## a single Ni adatom on one layer of pseudomorphic Ni on Cu(111)
transition-state theory on r²SCAN+rVV10 with PBEsol's prefactor results
remark: not checked against measurements; the added element's arrangement is assumed; only a scale, as the barrier is under 3 kT
rate per path of hopping in the easiest direction (250 °C): 1.5e+11 s⁻¹
rate per path of hopping in the easiest direction (400 °C): 2.9e+11 s⁻¹

## single Ru adatom on Ru(0001) under 1.5% biaxial tensile strain
transition-state theory on PBEsol with r²SCAN+rVV10's prefactor results
remark: not checked against measurements
rate per path of hopping in the easiest direction (25 °C): 110 s⁻¹
rate per path of hopping in the easiest direction (100 °C): 15000 s⁻¹
rate per path of hopping in the easiest direction (250 °C): 3.8e+06 s⁻¹
rate per path of hopping in the easiest direction (400 °C): 8.3e+07 s⁻¹